Hf3TiSe8 (space group P2/m), sheet, 1 layer by HSE06+D3 => EA 5.05 eV
WYN3(010) slab (space group C2/m), slab thickness = 5.3 Å by DFT-PBEsol => EA 4.59 eV
HoPO4 (space group I41/amd), (110) surface, 4.9 Å film by r2SCAN+SOC => EA 5.10 eV
Mg2SrI6 (space group C2/m), sheet, 1 ML by DFT (LDA) => EA 2.88 eV
LiO2Cl (space group P42/ncm), sheet, 2 layers thick by MVS => EA 1.65 eV
Hf3S4Se2 (space group P31m), sheet, 1 layer by rev-vdW-DF2 (remark: doubtful) => EA 5.20 eV
Ge2Si5(001) slab (space group C2/m), 17.6-Å-thick slab passivated with hydrogen by HISS => EA 3.40 eV
TlAg2AsS4(010) slab (space group I222), slab thickness = 13.6 Å by WC (remark: doubtful: the cells may differ in a second way, such as a distortion that only some of them made, so their differences needn't come from the stated change) => EA 4.08 eV
HfZnN2(11-20) slab (space group R-3m), slab thickness = 8.3 Å by DFT-PBEsol => EA 3.00 eV
Cs2N3Br(100) slab (space group P4/mbm), slab thickness = 9.4 Å by hybrid DFT (HSE06) => EA 0.90 eV
celestine (SrSO4), (001) face, slab thickness = 3.4 Å by DFT-PBEsol => EA 2.15 eV
InBi2S4Cl(010) slab (space group C2/m), slab thickness = 3.9 Å by DFT (LDA) => EA 4.28 eV
Ga2Cs2As2O(110) slab (space group C2/m), slab thickness = 3.8 Å by DFT-PBEsol => EA 1.87 eV
AuScCaTe3(001) slab (space group P21/m), slab thickness = 9.6 Å by DFT-PBEsol => EA 4.33 eV
HfS2Cl2, sheet by DFT (r2SCAN) => EA 4.19 eV
ScTlGeBr6 (space group P312), (11-20) surface, 14.0 Å film by r2SCAN+D3(BJ)-ATM+SOC => EA 3.68 eV